Calculated properties

| compound | system | method | remark | ΔBE(Ga 2p) vs. the interior mean of defect-free amorphous InGaZnO4 [eV] |
|---|---|---|---|---|
| amorphous Al2O3 on amorphous InGaZnO4 | Ga atom (bonded to 4 O at 1.80 to 2.01 Å and 1 F at 2.04 Å; bonded to the added F; 5.3 Å into the amorphous InGaZnO4 from the interface) at an O vacancy with added F (charge +1; 6.3 Å into the amorphous InGaZnO4 from the interface) in a stack | r2SCAN ΔSCF on HSE06 geometries | atoms' shifts narrowly missed their lab check; one small model of the interface | 0.47 |